DFT results

When HI* + O* → OH* + I* on CoSi2 (110), mixed Co–Si terminated surface is calculated with rev-vdW-DF2, the I-H bond length in the transition state (breaking bond) is 1.71 Å, the d(H–O) at the transition state for the incipient bond is 1.67 Å, the abs(ν_imag) at the TS, rigid slab is 68 cm^-1, the total net Bader charge of the adsorbed species in the TS geometry is -1.43 e and the zero-point energy correction to the forward activation energy is -0.02 eV.